Computed values

According to r²SCAN+rVV10, a surface Zn atom (bonded to 3 O, and to F of the adsorbate; 1.2 Å below the adsorbate-free surface's top heavy atom) beside reacted NF3 (split into NO (with O from the slab, on O) and 3 × F (on Zn)) on hydroxylated (0001) surface of wurtzite ZnO with 5.6 bridging OH groups per nm² (coverage 0.92 × 10¹⁴ cm⁻²) (remark: the slab has an unscreened polarization field; other products may be lower) has a shortest bond length Zn-O of 1.95 Å, a longest bond length Zn-O of 2.04 Å and a bond length Zn-F (to the adsorbate) of 2.11 Å.